compound, symmetry, method, result
trigonal CdTcCl6, P-31m, r2SCAN+rVV10, mean atoms-in-molecules (AIM) basin volume for Cd 16.5 Å³; mean atoms-in-molecules (AIM) basin volume for Tc 12.3 Å³; mean atoms-in-molecules (AIM) basin volume for Cl 29.6 Å³
BaSn2O3, Pca21, r2SCAN+rVV10, mean atoms-in-molecules (AIM) basin volume for Ba 25.1 Å³; mean atoms-in-molecules (AIM) basin volume for Sn 23.0 Å³; mean atoms-in-molecules (AIM) basin volume for O 15.5 Å³
orthorhombic AgPdSbTe3, Pnma, r2SCAN+rVV10, mean atoms-in-molecules (AIM) basin volume for Ag 20.8 Å³; mean atoms-in-molecules (AIM) basin volume for Pd 19.4 Å³; mean atoms-in-molecules (AIM) basin volume for Sb 26.4 Å³; mean atoms-in-molecules (AIM) basin volume for Te 31.0 Å³
trigonal MgSnTeO6, P-31c, r2SCAN meta-GGA, mean atoms-in-molecules (AIM) basin volume for Mg 5.2 Å³; mean atoms-in-molecules (AIM) basin volume for Sn 9.9 Å³; mean atoms-in-molecules (AIM) basin volume for Te 8.4 Å³; mean atoms-in-molecules (AIM) basin volume for O 13.7 Å³
monoclinic HgBeTe2, Cm, r2SCAN+rVV10, mean atoms-in-molecules (AIM) basin volume for Hg 28.1 Å³; mean atoms-in-molecules (AIM) basin volume for Be 3.2 Å³; mean atoms-in-molecules (AIM) basin volume for Te 40.0 Å³
tetragonal CePt3Si, P4mm, r2SCAN meta-GGA, mean atoms-in-molecules (AIM) basin volume for Ce 18.7 Å³; mean atoms-in-molecules (AIM) basin volume for Pt 21.4 Å³; mean atoms-in-molecules (AIM) basin volume for Si 8.7 Å³
trigonal CaYPt2P2, P-3m1, r2SCAN meta-GGA, mean atoms-in-molecules (AIM) basin volume for Ca 13.2 Å³; mean atoms-in-molecules (AIM) basin volume for Y 14.3 Å³; mean atoms-in-molecules (AIM) basin volume for Pt 24.4 Å³; mean atoms-in-molecules (AIM) basin volume for P 20.2 Å³
orthorhombic SrPdIn4, Cmcm, r2SCAN meta-GGA, mean atoms-in-molecules (AIM) basin volume for Sr 19.9 Å³; mean atoms-in-molecules (AIM) basin volume for Pd 22.9 Å³; mean atoms-in-molecules (AIM) basin volume for In 26.3 Å³
orthorhombic Ca3Rh2As2, Pbcm, r2SCAN meta-GGA, mean atoms-in-molecules (AIM) basin volume for Ca 14.1 Å³; mean atoms-in-molecules (AIM) basin volume for Rh 24.4 Å³; mean atoms-in-molecules (AIM) basin volume for As 27.9 Å³
rhombohedral Sr2Ag12Ga5, R-3m, r2SCAN meta-GGA, mean atoms-in-molecules (AIM) basin volume for Sr 19.4 Å³; mean atoms-in-molecules (AIM) basin volume for Ag 20.3 Å³; mean atoms-in-molecules (AIM) basin volume for Ga 17.1 Å³
orthorhombic Cu4Ge3SiO12, Pmm2, r2SCAN+U+rVV10, mean atoms-in-molecules (AIM) basin volume for Cu 10.2 Å³; mean atoms-in-molecules (AIM) basin volume for Ge 7.5 Å³; mean atoms-in-molecules (AIM) basin volume for Si 2.9 Å³; mean atoms-in-molecules (AIM) basin volume for O 13.7 Å³
tetragonal Ta2NbMn3, P4/mmm, r2SCAN meta-GGA, mean atoms-in-molecules (AIM) basin volume for Ta 14.6 Å³; mean atoms-in-molecules (AIM) basin volume for Nb 14.1 Å³; mean atoms-in-molecules (AIM) basin volume for Mn 13.9 Å³